First-principles data

Within DFT-LDA, non-centrosymmetric orthorhombic Pca21 ZrO2 co-substituted with N on 3.12% of the anion positions and Cl on 3.12% of the anion positions (σ = 0, Zr32O60N2Cl2 simulation cell, monodomain, direction 1 = longest axis, direction 3 = +P defined from the fluorite structure) (remark: not checked against measurements) is found to have an elastic constant C11 of 391 GPa, an elastic constant C22 of 371 GPa, an elastic constant C33 of 360 GPa, an elastic constant C23 of 129 GPa, an elastic constant C13 of 120 GPa and an elastic constant C12 of 161 GPa. The etch step (*N)2(*NH)SiF + FNO(g) → (*N)2SiF2 + *NH(NO) (FNO breaking the Si-N back bond (to *NH)) on β-Si3N4(0001) with 6.0 F and 6.0 NH per nm² (1.50 nm² cell) was studied in HSE06-D3(BJ)//r²SCAN+rVV10 with a CCSD(T) cluster correction (remark: not checked against measurements), where its adsorption energy before reaction (negative if bound) equals -0.28 eV and its reaction energy (from the separated reactants to the product) equals 0.80 eV. CH3CNH(ads) → CH2CNH(ads) + H(ads) on the Pt(111) surface was studied in RPBE//rev-vdW-DF2, where its activation barrier from the adsorbed reactant equals 1.62 eV. The ligand transfer O* + BF3 → O-BF2* + F*, which hands F to a top Hf atom (originally bonded to 5 O) on amorphous HfO2 with an unpassivated surface (1.19 nm² supercell) was studied in rev-vdW-DF2//r²SCAN+rVV10 (remark: not checked against measurements; one patch of a glass that a learned potential made), where its reaction energy (from the separated reactants to the product) equals -2.43 eV and its reaction energy (from the separated reactants to the product, at the best site found) equals -3.04 eV. One impact of a neutral 35 eV Ar atom on bare non-crystalline Al2O3 (incident along the surface normal, impact point 0.1 Å from the centre of the widest gap among the topmost atoms, path 0.60 Å from O at 1.6 Å below the top and 1.78 Å from Al at 1.7 Å below the top, substrate at 0 K, snapshot at maximum force on the projectile) was studied in RPBE on r²SCAN geometries (remark: not checked against measurements; one trajectory, not a mean; a learned potential made the glass), where its potential energy (relative to the slab at rest and the projectile far away) equals 11.35 eV. The (Fe_Ga + Zn_Ga) complex in beta-gallium oxide (charge +2, spin 3, on the Ga site with 4 O at a mean 1.84 Å and the Ga site with 6 O at a mean 2.00 Å, about C1 symmetry, nucleus: O with 3 Ga at 1.86 to 2.02 Å, 6.53 Å from the atom with the most spin) was studied in HSE06 hybrid DFT (remark: the ground state is unsure), where its net p spin on the atom (in its PAW sphere) equals 0.196 electrons. The (B_Al + Ge_Al) complex in aluminum nitride (charge 0, spin 1/2, about C1 symmetry, nucleus: N with 1 B at 1.58 Å, 2 Al at 1.93 to 1.95 Å and 1 Ge at 2.08 Å, 2.08 Å from the atom with the most spin) was studied in PBEsol on HSE06 geometries (remark: this charge is never the stable one), where its isotropic ¹⁴N hyperfine coupling a equals 86.6 MHz, its axial ¹⁴N hyperfine coupling b (A∥ = a + 2b) equals 9.23 MHz, its quadrupole coupling eQVzz/h of ¹⁴N equals -1.15 MHz and its net spin on the atom (in its Voronoi cell) equals 0.193 electrons. Na migration by the vacancy mechanism in Ru2Al3 [I4/mmm] (on Ru's site, paired with a vacancy of Ru) was studied in RPBE on r²SCAN geometries (remark: not checked against measurements), where its solute-vacancy binding energy (positive if they attract) equals 0.75 eV. Within r2SCAN meta-GGA, an In atom (bonded to 6 O; 2.70 Å from the defect) at an O vacancy holding two H (charge +2; as one H on metal and a hydroxyl; the missing O was bonded to 4 Zn; nearest metals Zn at 1.9 Å, Zn at 1.9 Å, Zn at 2.0 Å, Zn at 2.0 Å and Ga at 3.6 Å) in amorphous In-Ga-Zn oxide (In:Ga:Zn = 5:1:6) (remark: such values missed their lab check, which had only other elements; a learned potential made the glass) is found to have a quadrupole coupling C_Q of ¹¹⁵In of 160 MHz and a field-gradient asymmetry η of 0.59. The etch step (*O)SiF3 + CH3F(g) → *OCH3 + SiF4(g) (CH3F breaking the last Si-O back bond; once the site has reacted with 2 HF) on amorphous SiO2 with 4.1 × 10¹⁴ F atoms/cm² (surface Si with pre-reaction bonds to F of 1.56, 1.57 and 1.57 Å and to O of 1.60 Å, of which the 1.60 Å one breaks, lateral cell area 1.45 nm²) was studied in r²SCAN+rVV10 (remark: one patch of a glass that a learned potential made; one site of one small amorphous model; the surface is metastable, as it has a lower form), where its length of the new O-C bond in the product equals 1.43 Å. Within r²SCAN+rVV10, P-for-O substitution in a freestanding monolayer of BiOCl (remark: such values missed their lab check) is found to have a transition level above valence band (+1/-1) of 1.89 eV, a transition level below conduction band (+1/-1) of 1.30 eV and a transition level relative to the vacuum level (+1/-1) of -5.82 eV. SiH3CH3* → CH3* + SiH3* on tetragonal WSi2(112) (Si-terminated) with 12.9 O/nm² preadsorbed (supercell area of 1.24 nm²) was studied in rev-vdW-DF2 (remark: this method missed its lab check on clean surfaces' barriers; the surface itself rearranges; the layer rearranges into a higher form than its reference, and a lower one may exist; may include a further rebuilding of the surface), where its activation barrier from the adsorbed reactant equals 3.51 eV, its reverse activation barrier from the separately adsorbed products equals 3.45 eV and its energy of the transition state relative to the gas-phase reactant equals 2.92 eV. A Zn atom (bonded to 5 O; 3.63 Å from the defect) at an O vacancy holding one H (charge -1; as H on metal; the missing O was bonded to 1 Ga and 3 Zn; nearest metals Zn at 1.9 Å, Zn at 2.0 Å, Ga at 2.1 Å, Zn at 2.7 Å and Ga at 2.8 Å) in amorphous In-Ga-Zn oxide (In:Ga:Zn = 1:3:6) was studied in HSE06 on r²SCAN geometries (remark: such values missed their lab check; a learned potential made the glass; metals trap two of the electrons, and in HSE06 such forms are almost never as stable as charge +1), where its quadrupole coupling C_Q of ⁶⁷Zn equals 18.8 MHz. A Zn atom (bonded to 4 O; 3.16 Å from the defect) at an O vacancy holding one H (charge +1; as H on metal; the missing O was bonded to 4 Zn; nearest metals Zn at 1.9 Å, Zn at 1.9 Å, Zn at 2.4 Å, Zn at 3.1 Å and Zn at 3.2 Å) in non-crystalline In-Zn oxide of metal composition In:Zn = 1:2 was studied in r2SCAN meta-GGA (remark: such values missed their lab check; a learned potential made the glass), where its quadrupole coupling C_Q of ⁶⁷Zn equals -22.1 MHz and its field-gradient asymmetry η equals 0.17. The band of the symmetric N-H stretch of NH2 bonded to Si (4 modes per cell) at the reacting site before the step N-H* + HfCl4 → N-HfCl3* + HCl on NH2/H-terminated Si(100)-(2×1) (one of each per dimer, all NH2 on the same side of the dimer row) (1.2 nm² surface cell) was studied in rev-vdW-DF2 (remark: not checked against measurements), where its infrared intensity (per cell, field normal to the surface) equals 12 km/mol. One NH3 molecule in a-As2Se3 (most stable site in a single supercell, center 2.56 Å from the nearest unperturbed host atom, shortest guest–host distance d(N–As) = 2.50 Å) was studied in r²SCAN on r²SCAN+rVV10 geometries (remark: not checked against measurements; a learned potential made the glass), where its solution energy (from the free gas, negative if bound) equals -0.31 eV. An O atom (bonded to 1 In and 2 Ga; 3.86 Å from the defect) at an O vacancy with one H 2.8 Å away (charge -1; as H on metal; the missing O was bonded to 2 Ga and 2 Zn; the metals nearest to the vacant site are Ga at 1.5 Å, Ga at 1.6 Å, Zn at 2.5 Å, Zn at 2.8 Å and Ga at 3.6 Å) in a-InGaZnO4 (low density, 5.24 g/cc) was studied in LAK on r²SCAN geometries (remark: such values missed their lab check; a learned potential made the glass; metals trap two of the electrons, and in HSE06 such forms are almost never as stable as charge +1), where its quadrupole coupling C_Q of ¹⁷O equals 4.55 MHz. Within r2SCAN meta-GGA, a Zn atom (neighbours O at 1.91, 1.93 and 2.00 Å; nearest metal Zn at 2.78 Å; 2.27 Å from the defect) at an O vacancy holding one H (charge 0; as H on metal; the missing O was bonded to 1 In and 2 Zn; nearest metals Zn at 1.6 Å, In at 2.1 Å, Zn at 2.3 Å, In at 2.9 Å and Zn at 3.4 Å) in non-crystalline In-Zn oxide of metal composition In:Zn = 1:1 (remark: not checked against measurements; a learned potential made the glass; the isotropic part lacks core polarization; this form is never the stable one in HSE06) is found to have an isotropic ⁶⁷Zn hyperfine coupling of 102 MHz, a principal ⁶⁷Zn hyperfine value (smallest in size) of 93.0 MHz, a principal ⁶⁷Zn hyperfine value (middle in size) of 97.0 MHz and a principal ⁶⁷Zn hyperfine value (largest in size) of 117 MHz. the reaction Ru(EtCp)(dmpd)* → Ru(dmpd)* + (EtCp)* on Ru(10-15) precovered with 11.8 H per nm² (1.69 nm² cell, dmpd: 2,4-dimethylpentadienyl) was studied in rev-vdW-DF2 (remark: this method missed its lab check on clean surfaces' barriers; the barrier may be far too high, as the path may not begin at the reactant's lowest pose; DFT didn't follow the whole path; the clean surface's value is doubtful), where its energy of the transition state less that on the clean surface, both relative to the gas equals 3.14 eV. a dangling bond on a Ga atom bonded to three N, with H added, near the interface of HfO2 on GaN(0001) (0.7 Å deep in GaN, interface 1, Ga-face (0001) GaN/HfO2) was studied in HISS (remark: one site in one model; shallow levels aren't counted; a lower structure may be missing; a form with H as a separate proton is probably lower), where its stable charge across the gap of GaN equals 0.00 e. the reaction CCO* → C2* + O* on Mo(321) precovered with 18.9 O per nm² (1.11 nm² cell) was studied in harmonic transition-state theory on RPBE//rev-vdW-DF2 (remark: the surface itself rearranges; the layer rearranges into a lower form than its reference; an adsorbed state may be short-lived; the layer has a lower arrangement that the search missed; the barrier may be too high, as the path starts above the reactants' lowest state; counts from the reactant's rearranged layer; the top may be too high, as its layer is in a higher form than the reactant's; may include a further rebuilding of the surface), where its log10 of the forward rate constant in s⁻¹ (200 °C) equals -32.5, its log10 of the forward rate constant in s⁻¹ (300 °C) equals -24.8 and its log10 of the forward rate constant in s⁻¹ (400 °C) equals -19.4. Within RPBE//r²SCAN+rVV10, the reaction W(CO)3* + CO(g) → W(CO)4* at the added W atom (originally bonded to 4 W) on W(110) with a single adatom (1.77 nm² supercell) (remark: not checked against measurements; a state may be metastable) is found to have a reaction energy of the ligand's uptake of -1.38 eV. Within r2SCAN meta-GGA, interstitial-type H defect near the boundary of non-crystalline La2O3 on non-crystalline SiO2 (on the a-La2O3 side, 4.0 Å from interface 1, bonds: 1 O at charge +2, 2 La at charge -1) (remark: one site in one model; a metastable level in HSE06; the glass itself may hold the carrier; the H stays a proton, with its electrons on the stack's own atoms; a charge may be bound only by the small cell; the same calculation in HSE06 missed its lab check) is found to have a transition level above valence band of amorphous La2O3 (+1/0) of 3.35 eV. Within rev-vdW-DF2, an ordered monolayer of the phosphonic acid C7H9O3P (R-PO(OH)2 → RPO3H* + ½ H2, R = benzyl) on pristine (111) facet of Ni (grafting density 3.21 molecules/nm², 1 per simulation cell) (remark: not checked against measurements; uncertain by about 0.2 μB) is found to have a change in the ferromagnetic slab's spin moment on coating of 0.2 μB per molecule. Mo(CO)6 at the θ-TaN(0001) surface, fully NH-terminated on the next N sites (adsorbed without dissociation, 1.12/nm²) was studied in rev-vdW-DF2 (remark: not checked against measurements; an idealized termination), where its adsorption energy (negative if bound) equals -0.36 eV. Within RPBE + harmonic transition-state theory on rescaled rev-vdW-DF2 geometries and vibrations, H out-diffusion at the Rh(100) surface (15.5×10¹⁴ H atoms/cm² adlayer (9 per cell), weakest-bound atom, others on the surface, most stable site 2.15–4.3 Å deep → most stable site ≤ 2.15 Å deep, no tunneling correction) (remark: not checked against measurements) is found to have a log10 of the rate constant in s⁻¹ (200 °C) of 7.4, a log10 of the rate constant in s⁻¹ (300 °C) of 8.4 and a log10 of the rate constant in s⁻¹ (400 °C) of 9.0. cleavage of hydrogen from surface-bound CH3N(CH2)CH3, with CH3N(CH2)CH2 and H both staying adsorbed, on NiAl(100) terminated by aluminum was studied in harmonic transition-state theory on rev-vdW-DF2 (remark: this method missed its lab check on barriers), where its log10 of the forward rate constant in s⁻¹ (200 °C) equals 2.8, its log10 of the forward rate constant in s⁻¹ (300 °C) equals 4.4, its log10 of the forward rate constant in s⁻¹ (400 °C) equals 5.6 and its log10 of the backward rate constant in s⁻¹ (300 °C, per site at unit coverages) equals -2.0. Within LC-ωPBE-D3(BJ)/SMD//B3LYP-D4 with no outer waters, the aqueous conversion of [Bi(HSO4)(H2O)7]²⁺ (dodecahedral, singlet, ligand bound by 1 sulfuryl O, protonated at sulfuryl O) to [Bi(HSO4)(H2O)6]²⁺ (square antiprismatic, singlet, ligand bound by 2 sulfuryl O, protonated at sulfuryl O) (balanced by liquid water; ligand, in any protonation state: sulfate) (remark: not checked against measurements) is found to have a standard Gibbs energy change at 25 °C of 4.2 kJ/mol. Si2Cl6 on a GaN(0001) slab with OH on three out of four top Ga atoms and H2O on the others (coverage 0.95 per nm², reacted: split into Si2O2H2Cl4 (with H2O2 from the surface, unbound) and 2 × Cl (on Ga), 2 Si-Cl bonds opened) was studied in HSE06-D3//r²SCAN+rVV10 (remark: not checked against measurements; the slab has an unscreened polarization field; the surface is metastable, as it has a lower form; other products may be lower), where its reactive adsorption energy from the gas (negative if exothermic) equals -2.39 eV. Within LAK on r²SCAN geometries, an In atom (with a share of the trapped electrons; neighbours O at 2.20, 2.26, 2.28, 2.40 and 2.59 Å; nearest metal In at 2.90 Å; 2.02 Å from the defect) at an O vacancy (charge 0; the missing O was bonded to 4 In; nearest metals In at 2.0 Å, In at 2.1 Å, In at 2.2 Å, In at 2.6 Å and Ga at 3.5 Å) in amorphous In-Ga-Zn oxide (In:Ga:Zn = 3:1:2) (remark: such values missed their lab check, which had only other elements; a learned potential made the glass; includes a lasting rearrangement of the glass) is found to have a quadrupole coupling C_Q of ¹¹⁵In of -189 MHz and a field-gradient asymmetry η of 0.35. Within B3LYP-D4/C-PCM, the initial intermediate of the aqueous cleavage of the Ge-O bond in Ge(OH)-OGeOH, a cluster model for GeO, by H2O2 with its O-O bond intact (3 further explicit waters, etchant at 1 mol/L, associative path; at this point: adduct) is found to have a Ge-O distance (bond to the leaving group) of 1.894 Å. the gas-phase reaction Hf(MeCp)2(CH3)2 + SiH(NH2)3 → HfH(MeCp)2(CH3) + Si(CH3)(NH2)3 (second reactant: a molecular model of a hydride on nitride; surface modeled: silicon nitride) was studied in PW6B95-D3(BJ)//ωB97X-D3(BJ) (remark: not checked against measurements), where its activation enthalpy at 298 K (from separated reactants, singlet path) equals 55.8 kJ/mol.